* NiSe6IBr in P1: vdW-DF electron effective mass 1.27 electron masses
* tetragonal Mg4NaPAs2 in P4/mmm, No. 123: LDA theoretical band gap 0.6 eV
* tetragonal silver perrhenate in I-4, No. 82: mBEEF theoretical band gap 3.2 eV
* trigonal ordered In0.25Ga0.75Se0.875S0.125 in P3m1, No. 156: rVV10 (remark: doubtful: the gap is so narrow that the bands may be inverted) hole mass (harmonic mean over directions) 0.091 m_e
* orthorhombic Ga3Al2AsBi4 in Imm2, No. 44: TASK density of states within about 0.2 eV of the Fermi level 0.016 states/eV per atom
* hexagonal CaNaAt3 in P6_3/mmc, No. 194, at 3 GPa: r2SCAN+D3(BJ)-ATM (remark: without LO-TO splitting) highest zone-center phonon 279 cm⁻¹
* monoclinic InNaAg2Br4 in P2/m, No. 10, using the K2NaInBr4 cell parameters: r2SCAN (remark: without LO-TO splitting) highest zone-center phonon 138 cm⁻¹
* trigonal ordered Hf0.5Ti0.5S2 in P-3m1, No. 164, +3.6% equibiaxial strain in (0001): PET-MAD-S 1.6+D3(BJ) (machine-learned potential) energy relative to the unstrained cell 26.56 meV/atom, mean in-plane stress, positive in tension 5.364 GPa